AuAl(110) (#129), thickness t = 10.0 Å; vdW-DF-cx; E_vac − E_F: 4.5 eV
Ir4Al, (100) film, about 9 Å thick ({310} on the underlying cubic axes), with Cu for the outermost Ir; vdW-DF; mean density of states in a window of roughly ±0.2 eV centred on E_F: 0.833 states/eV per atom
Y3Sc3In2N8 (Pm); HSE12; calculated max. energy gap near E_F: 1.931 eV; calculated energy gap between occupied and unoccupied states: 1.931 eV
Cd4HgS2Se3 (#160); PBEsol; compression modulus: 55 GPa